With DD-r2SCAN, we obtain for C replacing O in sapphire (alumina) (total magnetization (μB): 1 for q = +3, 0 for q = +2) (remark: it has rearranged away from the named sites) a configuration coordinate displacement ΔQ for the +3/+2 transition of 1.59 amu^½ Å and a largest single-atom relaxation between charge states +3 and +2 of 0.21 angstrom.